In1 S3 Sb1 in R3c
functional: HSE06
calculated band gap: 1.78 eV